Simulation summary

When an Alᵢ center in w-aluminium nitride (spin state with total moment 0 μB for defect charge +1 and 1 μB for defect charge 0) is calculated with HSE, the transition level above valence band (+1/0) is 5.03 eV and the transition level below conduction band (+1/0) is 0.56 eV. We ran DD-RSH-CAM on a Sn_Ti center in lead zirconate titanate 50/50 (Pb₂ZrTiO₆) (No. 160) and found that its transition level above valence band (+1/0) is 0.18 eV. When a Br_O center in antiferroelectric lead(II) zirconate (4f site, 2 × Zr at mean 2.05 Å) is calculated with HSE (remark: a lower state may be missing; the host's gap is unsure; this method missed its lab check), the transition level above valence band (+1/-1) is 3.60 eV and the transition level below conduction band (+1/-1) is 0.32 eV. We ran HSE on a Niᵢ center in rhombohedral yttrium oxide fluoride (remark: a lower state may be missing; less sure for a partly filled d or f shell; the carriers may be the host's own; a charge may not be stable; the host's gap may be too narrow; this method missed its lab check) and found that its transition level above valence band (+3/+2) is 0.61 eV and its transition level below conduction band (+3/+2) is 6.02 eV. When Fe on Ga's site next to a vacancy of Ga in wurtzite GaN (P63mc) (net spin 2 μB at charge 0 and 3 μB at charge -1) is calculated with HISS (remark: the spin is unsure; may be a broken-symmetry spin state; this method missed its lab check), the transition level above valence band (0/-1) is 1.85 eV and the transition level below conduction band (0/-1) is 2.20 eV. When the Al_Si–Cᵢ center in c-elemental silicon (spin state with total moment 1 μB for defect charge 0 and 0 μB for defect charge -1, metastable form of the defect at charge 0) is calculated with DD-r2SCAN, the transition level above valence band (0/-1) is 0.65 eV and the transition level below conduction band (0/-1) is 0.49 eV. We ran r2SCAN with HSE06 band edges on a Feᵢ center in tungstia (WO₃) (No. 14) (remark: a lower state may be missing; less sure for a partly filled d or f shell; a charge may not be stable; the host's gap is unsure) and found that its transition level above valence band (+4/+3) is 0.84 eV and its transition level below conduction band (+4/+3) is 2.26 eV. We ran DD-r2SCAN on the N_O–N_O center in argutite (germanium(IV) oxide) (lowest-energy configuration for each charge state) (remark: its two charges lie on unlike sites or axes; not checked against measurements) and found that its transition level above valence band (+2/0) is 1.72 eV, its pressure coefficient of the transition level's height above the valence band (+2/0) is -22 meV/GPa and its pressure coefficient of the transition level's depth below the conduction band (+2/0) is 74 meV/GPa. We ran HISS on an Y_Zr center in baddeleyite (zirconium(IV) oxide) (spin state with total moment 2 μB for defect charge +1 and 1 μB for defect charge 0, metastable form of the defect at charge 0) (remark: the same atoms are lower as another defect; the host itself traps this carrier about as well; this method missed its lab check) and found that its transition level above valence band (+1/0) is 0.91 eV and its transition level below conduction band (+1/0) is 5.22 eV. We ran HISS on a Mg_Hf center in ferroelectric orthorhombic hafnium(IV) oxide (spin state with total moment 1 μB for defect charge -1 and 0 μB for defect charge -2) (remark: one charge is never the lowest (negative U); this method missed its lab check) and found that its transition level above valence band (-1/-2) is 1.71 eV and its transition level below conduction band (-1/-2) is 5.26 eV. We ran DD-r2SCAN on a vanadium atom occupying a silicon lattice site complexed with a carbon vacancy in 4H-carborundum (lowest-energy configuration for each charge state) (remark: the spin is unsure; not checked against measurements) and found that its transition level above valence band (+1/0) is 1.67 eV, its pressure coefficient of the transition level's height above the valence band (+1/0) is -5 meV/GPa and its pressure coefficient of the transition level's depth below the conduction band (+1/0) is 8 meV/GPa. When C on As's site next to a vacancy of As in zinc-blende GaAs (F-43m) (net spin 1 μB at charge +1 and 0 μB at charge 0) is calculated with r²SCAN (remark: one charge is never the lowest (negative U); one charge would lose its carrier to a band; this method missed its lab check), the transition level above valence band (+1/0) is -0.12 eV and the transition level below conduction band (+1/0) is 1.08 eV. We ran DD-RSH-CAM on Nb on Al's site in InAl3As4 (P-43m) (an ordered alloy) (remark: less sure for a partly filled d or f shell; a charge may not be stable) and found that its transition level above valence band (+2/+1) is 0.06 eV and its transition level below conduction band (+2/+1) is 2.20 eV. When W-site P in free-standing 2H-WSe₂ single layer is calculated with dielectric-dependent range-separated hybrid r2SCAN (remark: such values missed their lab check), the transition level above valence band (-1/-2) is 2.74 eV, the transition level below conduction band (-1/-2) is -0.16 eV and the transition level relative to the vacuum level (-1/-2) is -3.03 eV. When a Sr_Dy center in cubic dysprosium sesquioxide (lattice site of multiplicity 8 and Wyckoff letter a, bonded to 6 O, bond lengths averaging 2.28 Å) is calculated with r2SCAN with HSE06 band edges + a polaron self-interaction correction (remark: a charge may not be stable; the host's gap may be too narrow; the carriers probably lie mostly on the host's atoms; this method missed its lab check; 4f levels left out), the transition level above valence band (0/-1) is 0.98 eV and the transition level below conduction band (0/-1) is 4.47 eV. When Al on Si's site next to Si on N's site in beta-Si3N4 (P63/m) (in its lowest form at each charge) is calculated with HSE (remark: the pair may not be bound; not checked against measurements), the transition level above valence band (+2/0) is 1.83 eV, the pressure coefficient of the transition level's height above the valence band (+2/0) is 30 meV/GPa and the pressure coefficient of the transition level's depth below the conduction band (+2/0) is -16 meV/GPa.